- V_O near the interface of Al₂O₃ with cation-terminated In₀.₅Ga₀.₅As(001), interface 1 (cation-terminated upper (001) face of In₀.₅Ga₀.₅As under Al₂O₃), 0.1 Å into In₀.₅Ga₀.₅As: TASK (remark: one site in one model; one charge is only metastable; the same calculation in HSE06 missed its lab check) (+2/+1) charge transition level above the VBM of In₀.₅Ga₀.₅As -0.48 eV, (+2/0) charge transition level above the VBM of In₀.₅Ga₀.₅As -0.50 eV, (+1/0) charge transition level above the VBM of In₀.₅Ga₀.₅As -0.53 eV, (0/-1) charge transition level above the VBM of In₀.₅Ga₀.₅As 3.03 eV, (0/-2) charge transition level above the VBM of In₀.₅Ga₀.₅As 2.06 eV, (-1/-2) charge transition level above the VBM of In₀.₅Ga₀.₅As 1.09 eV